Computed values

r2SCAN meta-GGA predicts that ZrNbC2 (R-3m) has a magnetic moment of 0.00 μB per atom.
r2SCAN meta-GGA predicts that the (0001) surface of Ba3CrN3 (P63/m) (no spin) has a surface energy σ of 0.59 J/m^2.